Simulation summary

At the PBEsol on r2SCAN geometries level, the model's 2 W atoms bonded to nine W and one O in the electrode in a stack of amorphous HfO2 between W(110) electrodes with 6.2 more O per nm² (remark: atoms' shifts narrowly missed their lab check; one small model of the interface; the stack has a lower, rebuilt form) shows an average initial-state W 4f chemical shift from the mean binding energy in the electrode interior of -0.02 eV, a minimum initial-state contribution to the W 4f binding-energy shift, measured from the mean line inside the electrode of -0.20 eV and a highest tungsten 4f core-level binding-energy shift (initial state) from the average over the interior of the electrode of 0.17 eV.